r2SCAN predicts that Sc6RuAs2 (P-62m, No. 189) has an unscreened Drude plasma frequency ħω_p of 1.68 eV, a lowest bulk plasmon energy of 15.56 eV, a −Re(ε)/Im(ε) at a wavelength of 633 nm of 0.01, a total solar absorptance of an opaque surface of 50 %, a visible light transmittance of a 10 nm film of 41 % and an interband ε_2 averaged over 800–2500 nm of 34. r2SCAN predicts that Ba2SrGa2Si2 (Immm, No. 71) has an unscreened Drude plasma frequency ħω_p of 2.25 eV, a smallest principal Drude plasma energy ħω_p of 0.72 eV, a lowest bulk plasmon energy of 10.89 eV, an interband threshold energy E_ib of 0.35 eV, a total solar absorptance of an opaque surface of 58 % and a visible light transmittance of a 10 nm film of 33 %. r2SCAN predicts that C16 Zr2Fe has a R at λ = 450 nm of 55 %, a R at λ = 550 nm of 58 %, a R at λ = 633 nm of 60 % and a R at λ = 650 nm of 61 %. r2SCAN predicts that TiV2Pt (Ama2) has a Ti 3d partial density of states at the Fermi level per eV per Ti atom of 0.44, a V 3d partial density of states at the Fermi level per eV per V atom of 0.78 and a Pt 5d partial density of states at the Fermi level per eV per Pt atom of 0.19. r2SCAN gives YBO3 (P-1, No. 2) an elastic constant C24 of -10.1 GPa, an elastic constant C25 of 2.6 GPa, an elastic constant C26 of -50.3 GPa, an elastic constant C34 of -16.0 GPa, an elastic constant C35 of -56.4 GPa and an elastic constant C36 of -8.0 GPa. r2SCAN gives NaBaPaO4 (Imma) a formation energy of -3.2 eV per atom. r2SCAN predicts that NaAgNpS3 (P21/m) has a formation energy of -1.4 eV per atom. HSE06 gives K2CrS3 (C2/c, No. 15) a calculated minimum direct band gap of 1.17 eV. r2SCAN+rVV10 gives BaMnSe2 (P2_1/c, No. 14) a V_zz(Ba) of 4.21 ×10²¹ V/m², an electric field gradient asymmetry η at the barium nucleus of 0.74, an abs(C_Q) for Ba of 24.0 MHz, a frequency of the uppermost Ba NQR line of 13.0 MHz, a V_zz(Mn) of 2.00 ×10²¹ V/m² and an electric field gradient asymmetry η at the manganese nucleus of 0.95. r2SCAN predicts that CaCrMnC2 (I-4m2, No. 119) has a shear modulus of 49.1 GPa, a Young's modulus of elasticity of 128 GPa, a Poisson ratio of 0.30, a ρ of 4.38 g/cm³, a hydrostatic bulk modulus of 103 GPa and an A^U of 6.4. r2SCAN gives Cu2AuSiSe4 (I-42m, No. 121) a mean atoms-in-molecules (AIM) basin volume for Cu of 14.7 Å^3, a mean atoms-in-molecules (AIM) basin volume for Au of 25.4 Å^3, a mean atoms-in-molecules (AIM) basin volume for Si of 9.4 Å^3 and a mean atoms-in-molecules (AIM) basin volume for Se of 27.3 Å^3. r2SCAN gives CrAl10 (Fd-3m) a Cr 3d electron count per atom (filled states) of 5.6, a barycentre of the filled part of the Cr 3d band referenced to the Fermi energy of -2.12 eV, an Al 3p electron count per atom (filled states) of 2.1 and a barycentre of the filled part of the Al 3p band referenced to the Fermi energy of -4.29 eV.